Computed values

YMg$_2$In$_3$ (P4/mmm)
functional: r2SCAN meta-GGA
volume: 23.9 Å3/atom

Y$_2$PdSb$_2$ (R3m)
functional: r2SCAN meta-GGA
volume: 26.6 Å3/atom